First-principles data

Task: estimate the DFT-r2SCAN result for an Ag dopant on a Ge site in thortveitite-type Ge2O7Sc2 (1 in 6).
Answer: substitution energy 7.58 eV